Computed values

At the r2SCAN+rVV10 level, the reaction Ga* + 3 HCl(g) + pyridine(g) → Ga vacancy holding 3 H + GaCl3(py)(g) (py = pyridine) at a top Ga atom (originally bonded to 3 O) on clean β-Ga<sub>2</sub>O<sub>3</sub>(010) surface (periodic surface cell, 1.37 nm² in area) (remark: not checked against measurements; the surface is metastable, as it has a lower form) shows an overall reaction energy, normalized per atom removed of -5.51 eV.

At the rev-vdW-DF2 level, one P atom in Al(111) (substitutional site, top surface layer) (remark: this method missed its lab check on pure metals) shows a formation energy of substitutional P at the Al site relative to PH<sub>3</sub>(g) − 3/2 H<sub>2</sub>(g) and Al(s) of -0.26 eV and a segregation energy E<sub>seg</sub> with respect to the same type of site at a depth of 4.7 Å (negative if this site is favoured) of -0.33 eV.